Computed values

r²SCAN predicts that hexagonal Ti2NbCdC2 in P63/mmc, #194 has a net magnetic moment of 0.00 μB/atom.
r²SCAN predicts that monoclinic Ba2NiRuTe6 in C2, #5 has a net magnetic moment of 0.00 μB/atom.
r²SCAN gives InGe3N3 in Pm a net magnetic moment of 0.00 μB/atom.
PBEsol predicts that cubic Sc16MgIrGa6Al8 in Fm-3m, #225 has a net magnetic moment of 0.00 μB/atom.